First-principles data

Crystal & Symmetry & Functional & Remark & Energy of formation [eV/atom] \\
\hline
SiGeC4As8 & P-43m & PBE & - & 1.54 \\
TiW2HfSi4 & Pmm2 & LDA & - & -0.31 \\
ZrTi3Si4 & Pmmm & PBE & - & -0.52 \\
TbMnGe & Pnma & PBE & - & -0.52 \\
NbW2Ta & P4mm & WC & doubtful: it includes the strain energy of another functional's geometry & -0.07 \\
MnFe3 & P2/m & PW91 & doubtful: it includes the strain energy of another functional's geometry & 0.09 \\
Ga2Al3Sb4As & Imm2 & PBEsol & - & -0.16 \\
TiN2S6 & Fdd2 & r2SCAN & doubtful: it includes the strain energy of another functional's geometry & 0.01 \\